Mg5Y intermetallic [Cmmm], +2.4% shear, axes [001] and [100]
functional: PBEsol
remark: without LO-TO splitting
highest optical phonon frequency at Γ: 235 cm-1

Fe3MnB2 [Fmm2]
functional: PBEsol
average volume per atom: 9 Å³ per atom

zirconium titanium tin sulfide (ZrTiSnS6) [P3m1]
functional: LDA
remark: doubtful: it includes the strain energy of another functional's geometry
ΔHf: -1.2 eV per atom

BiSb3O8 [C2], under biaxial strain of +2% in the (001) plane
functional: B3LYP
calculated electronic band gap: 4.0 eV

hafnium platinum oxide (HfPtO4) [I41md]
functional: SG4
average volume per atom: 12 Å³ per atom

Cd5SeTe4 [R3m], -3% biaxial strain in the (0001) plane, other dimensions held
functional: Stillinger-Weber (force field)
remark: without LO-TO splitting
highest optical phonon frequency at Γ: 248 cm-1

InAl2SbAs2 [Immm]
functional: r2SCAN
N(E) within ~0.2 eV of EF: 0.419 states/eV per atom

YPd intermetallic [Cmcm], under uniaxial strain of +2.4% in the [010] direction
functional: MACE-MPA-0 (machine-learned potential)
remark: without LO-TO splitting
highest optical phonon frequency at Γ: 140 cm-1

Mg4RhCu intermetallic [I422]
functional: revTPSS
remark: doubtful: it includes the strain energy of another functional's geometry
ΔHf: -0.2 eV per atom

cobalt germanide (Co3Ge2) [R-3m]
functional: MACE-MPA-0 (machine-learned potential)
ΔHf: -0.2 eV per atom

NiSiO3 [R-3], -1.5% uniaxial strain along [0001]
functional: PBEsol
net spin moment: 0.4 μ_B/atom

BeCd3S4 [P-43m]
functional: PBEsol
remark: without LO-TO splitting
highest optical phonon frequency at Γ: 475 cm-1